Simulation summary

Si nitride Si-N bond cleavage by OH⁻ (Si(OH)₃-NHSiH₃ cluster, aqueous phase) (3 further explicit waters, etchant at 1 mol/L, an alternative to the lowest path found, associative path) was studied in ωB97M-V/SMD//B3LYP-D4 (remark: this method missed its lab check; ωB97M-V's Si-N barriers are far below those from measured etch rates), where its Gibbs free energy barrier at 25 °C (largest rise from the reactants or any preceding minimum) equals 61.1 kJ/mol.
the aqueous cleavage of the Si-O bond of Si(OH)2-O in the ring Si(OH)2O(SiH2O) (a cluster model of strained SiO2) by acid hydrolysis with H3O⁺ (3 further explicit waters, etchant at 1 mol/L, associative path) was studied in DLPNO-CCSD(T)/CBS//B3LYP-D4 plus ωB97M-V/SMD solvation (remark: this method missed its lab check; probably too high, as the hydronium must stay beside the bond), where its Gibbs free energy barrier at 25 °C (largest rise from the reactants or any preceding minimum) equals 54.5 kJ/mol and its base-10 logarithm of the per-bond Eyring rate in s⁻¹ at 25 °C and an etchant concentration of 1 mol L⁻¹ equals 3.2.
Within PBE0-D3(BJ)/SMD//B3LYP-D4, the oxidation of the Si-Si linkage in SiH(SiH₃)(OH)-SiH₃ (a molecular model of silicon) in aqueous media with H₂O₂ as the oxidant (3 further explicit waters, etchant at 1 mol/L, one-step oxidation) (remark: this method missed its lab check; a lower path may exist) is found to have a Gibbs free energy barrier at 25 °C (largest rise from the reactants or any preceding minimum) of 95.0 kJ/mol and a base-10 logarithm of the per-bond Eyring rate in s⁻¹ at 25 °C and an etchant concentration of 1 mol L⁻¹ of -3.9.
Within PBE0-D3(BJ)/SMD//B3LYP-D4, neutral hydrolysis of the Si–C bond of the SiC or SiCO model cluster Si(OH)₃-CH₂SiH₃ in water (2 further explicit waters, in pure water, a second alternative to the lowest path found, dissociative path) (remark: this method missed its lab check) is found to have a Gibbs free energy barrier at 25 °C (largest rise from the reactants or any preceding minimum) of 195.1 kJ/mol.
the aqueous cleavage of the Hf-O bond of Hf(OH)3-OTi(OH)3 (a cluster model of doped or mixed HfO2) by OH⁻ (3 further explicit waters, etchant at 1 mol/L, hydrolysis) was studied in LC-ωPBE-D3(BJ)/SMD//B3LYP-D4 (remark: this method missed its lab check; the metal has fewer neighbors than in many solids, so may react far more easily than its film; the metal may hold too few waters; ωB97M-V's barriers on metals are below measured ones; forms with a further bridge, which can be much lower, were left out), where its Gibbs free energy barrier at 25 °C (largest rise from the reactants or any preceding minimum) equals 69.2 kJ/mol and its base-10 logarithm of the per-bond Eyring rate in s⁻¹ at 25 °C and an etchant concentration of 1 mol L⁻¹ equals 0.7.
the aqueous cleavage of the Si-O bond of Si(OH)3-OAl(OH)3⁻ (a cluster model of a silicate of Al) by F⁻ (3 further explicit waters, etchant at 1 mol/L, associative path) was studied in LC-ωPBE-D3(BJ)/SMD//B3LYP-D4 (remark: this method missed its lab check; continuum solvation is poor at so high a charge; the metal has fewer neighbors than in many solids, so may react far more easily than its film; the metal may hold too few waters; forms with a further bridge, which can be much lower, were left out), where its Gibbs free energy barrier at 25 °C (largest rise from the reactants or any preceding minimum) equals 108.9 kJ/mol and its base-10 logarithm of the per-bond Eyring rate in s⁻¹ at 25 °C and an etchant concentration of 1 mol L⁻¹ equals -6.3.
Si nitride Si-N bond cleavage by HF₂⁻ (Si(NH₂)₂F-NHSiH₃ cluster, aqueous phase) (no further explicit waters, etchant at 1 mol/L, associative path) was studied in ωB97M-V/C-PCM//B3LYP-D4 (remark: this method missed its lab check; probably overstates the barrier, as another protonated group would leave first; with so few waters the separated reactants lie too high, so the etchant seems too reactive; ωB97M-V's Si-N barriers are far below those from measured etch rates), where its Gibbs free energy barrier at 25 °C (largest rise from the reactants or any preceding minimum, including off-path minima) equals 46.4 kJ/mol and its base-10 logarithm of the per-bond Eyring rate in s⁻¹ at 25 °C and an etchant concentration of 1 mol L⁻¹ equals 4.7.
Within ωB97M-V/SMD//B3LYP-D4, Al–N bond cleavage in Al(OH)₂(H₂O)-NHAl(OH)₂(H₂O) (a cluster model of AlN) by HF in aqueous solution (3 further explicit waters, etchant at 1 mol/L, a path on which the metal first binds the new group) (remark: this method missed its lab check; the metal has fewer neighbors than in many solids, so may react far more easily than its film; the metal may hold too few waters; ωB97M-V's barriers on metals are below measured ones; forms with a further bridge, which can be much lower, were left out) is found to have a Gibbs free energy barrier at 25 °C (largest rise from the reactants or any preceding minimum) of 45.8 kJ/mol and a base-10 logarithm of the per-bond Eyring rate in s⁻¹ at 25 °C and an etchant concentration of 1 mol L⁻¹ of 4.8.
Within r2SCAN-D4/SMD//B3LYP-D4, the aqueous cleavage of the Si-Cl bond of SiH(SiH3)2-Cl (a cluster model of silicon after a halogen's etch) by water (helped by HF) (3 further explicit waters, etchant at 1 mol/L, associative path) (remark: this method missed its lab check; rough, as its top isn't a saddle) is found to have a Gibbs free energy barrier at 25 °C (largest rise from the reactants or any preceding minimum) of 37.6 kJ/mol and a base-10 logarithm of the per-bond Eyring rate in s⁻¹ at 25 °C and an etchant concentration of 1 mol L⁻¹ of 6.2.
Within ωB97M-V/SMD//B3LYP-D4, the oxidation of the Si-H bond in the SiGe cluster model Si(GeH₃)₂(OH)-H by aqueous peracetic acid (3 further explicit waters, etchant at 1 mol/L, multistep oxidation) (remark: this method missed its lab check) is found to have a Gibbs free energy barrier at 25 °C (largest rise from the reactants or any preceding minimum) of 101.7 kJ/mol, a base-10 logarithm of the per-bond Eyring rate in s⁻¹ at 25 °C and an etchant concentration of 1 mol L⁻¹ of -5.0 and an Eyring log(k2/M⁻¹ s⁻¹) per bond at 25 °C and infinite dilution of -5.0.
Within ωB97M-V/SMD//B3LYP-D4, H₃PO₄-assisted hydrolysis of the Si–N bond of SiF-NH at a corner of the Si₄(NH)₆ cage (silicon nitride cluster model, other corners H-terminated) in aqueous solution (3 further explicit waters, etchant at 1 mol/L, associative path) (remark: this method missed its lab check; ωB97M-V's Si-N barriers are far below those from measured etch rates) is found to have a Gibbs free energy barrier at 25 °C (largest rise from the reactants or any preceding minimum) of 23.0 kJ/mol, a base-10 logarithm of the per-bond Eyring rate in s⁻¹ at 25 °C and an etchant concentration of 1 mol L⁻¹ of 8.8 and an Eyring log(k2/M⁻¹ s⁻¹) per bond at 25 °C and infinite dilution of 8.8.
Within ωB97M-V/C-PCM//B3LYP-D4, the aqueous cleavage of the Si-N bond of Si(OH)3-NH2 (a cluster model of silicon nitride) by H2SO4 (3 further explicit waters, etchant at 1 mol/L, its parts already together, associative path) (remark: this method missed its lab check; ωB97M-V's Si-N barriers are far below those from measured etch rates) is found to have a Gibbs free energy barrier at 25 °C (largest rise from the reactants or any preceding minimum) of 15.3 kJ/mol and a decadic logarithm of the Eyring–Polanyi rate per bond in s⁻¹ at 25 °C with the pre-formed etchant complex at 1 mol dm⁻³ of 10.1.